Simulation summary

amorphous SiO2 surface bearing 4.1 OH groups per nm², reaction O-H* + Zr(NMe2)4 → O-Zr(NMe2)3* + HNMe2 (Zr(NMe2)4 = tetrakis(dimethylamido)zirconium) at a full inhibitor layer of acetic acid (bound by AcOH + OH* → C2H3O2* + H2O; 3.4 per nm²), 1.45 nm² periodic slab model
functional: HSE06-D3(BJ)//r2SCAN+rVV10
remark: not checked against measurements; from a constrained structure, not a true saddle; one patch of a glass that a learned potential made; the slab has a lower form
apparent activation energy relative to the separated reactants: 0.23 eV
activation energy from the adsorbed state: 1.23 eV

amorphous Si3N4 with 4.3 NH2 and 4.3 NH per nm², reaction Ru(tmm)(CO)3 → Ru(tmm)(CO)2* + CO (Ru(tmm)(CO)3 = tricarbonyl(trimethylenemethane)ruthenium) at a full inhibitor layer of HCOOH (bound by HCOOH + NH2* → CHO2* + NH3; 4.3 per nm²), less one molecule per cell,, 1.16 nm² cell
functional: r2SCAN+rVV10
remark: not checked against measurements; an unconfirmed saddle; its edge-sharing tetrahedra may be unusually reactive; one patch of a glass that a learned potential made; the slab has a lower form
apparent activation energy relative to the separated reactants: 1.05 eV
activation energy from the adsorbed state: 1.71 eV
change in transition-state energy on inhibition, inhibited minus uninhibited, most favourable site on each surface: 0.13 eV

amorphous HfO2 with 6.7 OH per nm², reaction [C4H10O3P]* + Ru(tmm)(CO)3 → [C4H10O3P]Ru(tmm)(CO)2* + CO (Ru(tmm)(CO)3 = tricarbonyl(trimethylenemethane)ruthenium) at a full inhibitor layer of butylphosphonic acid (bound by BuPO3H2 + OH* → PC4H10O3* + H2O; 3.3 per nm²), less one molecule per cell,, 1.19 nm² cell
functional: ωB97M-V//r2SCAN+rVV10
remark: not checked against measurements; an unconfirmed saddle; one patch of a glass that a learned potential made
apparent activation energy relative to the separated reactants: 0.83 eV
activation energy from the adsorbed state: 1.59 eV

bare Ru(0001) surface, reaction Ru(C6H6)(chd) → C12H13Ru* + H* (by C-H scission; Ru(C6H6)(chd) = (benzene)(1,3-cyclohexadiene)ruthenium) at a full inhibitor layer of aniline (bound by aniline → C6H6N* + ½ H2; 1.9 per nm²), less one molecule per cell,, 1.57 nm² periodic slab model
functional: r2SCAN+rVV10
remark: not checked against measurements; an unconfirmed saddle
apparent activation energy relative to the separated reactants: -2.42 eV
activation energy from the adsorbed state: 0.48 eV
change in transition-state energy on inhibition, inhibited minus uninhibited, most favourable site on each surface: 0.70 eV